1. YScV2O8 [I-4]: r2SCAN transverse wave speed cT in a polycrystalline solid 3.678 km s⁻¹, θD^el 549.9 K
2. Sr2PtCuAs2 [P-6m2]: WC density of states within about 0.2 eV of the Fermi energy 0.354 states/eV per atom